Calculated properties

| crystal | system | method | remark | area-normalised count of contacts from film titanium to electrode oxygen [per nm²] | shortest Ti(film)–O(electrode) distance [Å] | mean contact distance between the film's titanium and the electrode's oxygen atoms [Å] | area-normalised count of contacts from film oxygen to electrode strontium [per nm²] | shortest O(film)–Sr(electrode) distance [Å] | mean contact distance between the film's oxygen and the electrode's strontium atoms [Å] |
|---|---|---|---|---|---|---|---|---|---|
| short-circuited asymmetric capacitor of tetragonal PbTiO3 (001) (P4mm) on SrRuO3(001) with SrO termination, topped by Au(001) | 17 cation planes thick, ending in TiO2, cubic perovskite SrRuO3 and fcc Au strained to fit the film, abrupt single-domain model, polarized away from the top interface, at the interface that the polarization points toward | r2SCAN+rVV10 | not checked against measurements; the top electrode is strained by up to 5.7% | 6.6 | 1.80 | 1.80 | 26.6 | 2.96 | 2.96 |